{"formula": "MgAl2TeS6", "sg": "C2/c", "xc": "r²SCAN", "⟨q_Bader⟩(Mg) [e]": 1.70, "⟨q_Bader⟩(Al) [e]": 2.35, "⟨q_Bader⟩(Te) [e]": 1.35, "⟨q_Bader⟩(S) [e]": -1.29}
{"formula": "Zr2Rh2Al", "sg": "Immm", "xc": "r²SCAN", "per-atom electron population of the occupied Zr(4d) states": 2.9, "EF-referenced center of mass of the occupied Zr 4d partial DOS [eV]": -2.39, "per-atom electron population of the occupied Rh(4d) states": 8.3, "EF-referenced center of mass of the occupied Rh 4d partial DOS [eV]": -3.10, "per-atom electron population of the occupied Al(3p) states": 2.2, "EF-referenced center of mass of the occupied Al 3p partial DOS [eV]": -3.11}
{"formula": "Rh3PtGa2", "sg": "Pmc21", "xc": "r²SCAN", "⟨q_Bader⟩(Rh) [e]": -0.31, "⟨q_Bader⟩(Pt) [e]": -0.55, "⟨q_Bader⟩(Ga) [e]": 0.74}
{"formula": "tetragonal Ca-Ir compound Ca2Ir", "sg": "I4/mcm, no. 140", "xc": "r²SCAN", "density of states at the Fermi level with spin-orbit coupling [per eV per atom]": 0.60, "atomisation energy per atom including spin-orbit effects [eV atom⁻¹]": 3.81}